(0 1 0)-oriented ordered Cd0.5Hg0.5S0.25Te0.75 surface (space group Cm, No. 8), film thickness 9.0 Å by HSE => computed E_gap 1.70 eV
RhPt3 (space group I4/mmm, No. 139) by r2SCAN+SOC => computed E_gap 0.00 eV
Pb6S5 (space group C2/m), (110) surface, 17.6 Å film by r²SCAN => computed E_gap 0.00 eV
(0 1 0)-oriented Sc2InN3 surface (space group C2/c, No. 15), film thickness 9.6 Å by HISS => computed E_gap 1.93 eV